Computed values

## cubic LiMgPtSn (F-43m), titanium incorporated on the magnesium sublattice, 1 in 8
SevenNet-l3i5 (machine-learned potential) results
substitution energy: -0.39 eV

## (010)-oriented orthorhombic HfIrSi2 surface (Pmn2_1), 11.5 Å film
DFT-PBEsol results
WF: 3.79 eV

## orthorhombic In5P2As3 (Imm2)
DFT-PBEsol results
average volume per atom: 27.1 Å³ per atom

## GaSe, neutral gallium-on-selenium antisite in a sheet, 36-atom cell, Se-rich
DFT-PBEsol results
E_f: 4.20 eV

## matlockite (PbFCl) (P4/nmm), neutral lead vacancy, 24-atom cell
DFT-PBE results
average outward breathing displacement of the defect's nearest neighbours: 0.260 Å
maximum displacement of a host atom from its unrelaxed position: 0.466 Å

## (10-10)-oriented trigonal TaW2 surface (P-3m1), 3.9 Å film
DFT-PBE results
specific surface energy: 3.26 J/m^2

## orthorhombic Ca6N2AsP (Pmn2_1)
HSE06+D3(BJ) results
theoretical Eg: 1.92 eV

## (100)-oriented tetragonal Ga3As2P surface (I-4m2), 4.0 Å film
DFT-r2SCAN results
nearest-neighbor distance averaged over all atoms: 2.338 Å
extent of the slab's atomic coordinates along the surface normal: 3.484 Å
shortest interatomic distance: 2.271 Å

## (101)-oriented tetragonal AuTl2 surface (I4/mcm), 9.1 Å film
DFT-PBE results
nearest-neighbor distance averaged over all atoms: 2.950 Å
extent of the slab's atomic coordinates along the surface normal: 7.811 Å
shortest interatomic distance: 2.846 Å

## ScInGaAlN4 (P2/m), neutral Sc-on-In antisite, 32-atom cell
DFT-PBEsol results
average outward breathing displacement of the defect's nearest neighbours: -0.040 Å
maximum displacement of a host atom from its unrelaxed position: 0.066 Å

## orthorhombic SnO (Pmn2_1)
GLLB-SC results
mh* (harmonic average over directions): 0.819 m_0

## CsAs4F13 (I-4), O substituting for F (site 2 of 4), 1 in 26
DFT-r2SCAN results
total spin moment per cell: 1 Bohr magnetons
maximum local spin moment: 0.156 Bohr magnetons